Calculated properties

crystal  case  theory  d<sub>min</sub>(N–Rh), adsorbate N to surface Rh [Å]  r<sub>max</sub>(N–H), adsorbate-internal bonds [Å]
NH<sub>3</sub> adsorbate on Rh(111) precovered with acetylacetonate (acac) at an areal density of 1.9 nm⁻²  1.57 nm² cell, acac: acetylacetonate  rev-vdW-DF2  2.13  1.04